Calculated properties

ZrSi (space group Cmcm) (0.2 at.% excess Si) was studied in PBEsol + dilute-defect thermodynamics (remark: the same calculation in r2SCAN missed its lab check on diffusion in compounds; a lower path may exist), where its apparent activation energy for a-axis diffusion by the Zr vacancy mechanism at 300 °C, vacancy formation plus migration equals 4.33 eV, its effective activation energy for diffusion along a via the Si antisite-vacancy pair at 300 °C (formation + migration) equals 3.48 eV and its effective activation energy for Zr interstitial-mediated diffusion along the a axis at 300 °C (formation + migration) equals 10.83 eV.